First-principles data

crystal & symmetry & method & correction by the RPA to the energy above the start [meV per atom] & energy above the start by the RPA [meV per atom] \\
\hline
β-Ge3N4 & P63/m & the RPA on two polymorphs & 0.0 & 0.0 \\